Formula & Space group & System & Functional & Electron affinity [eV] \\
\hline
trigonal InGa$_2$AsSb$_2$(11$\bar{2}$0) surface & P3m1 & 4.3 Å thin film & DFT-PBEsol & 3.81 \\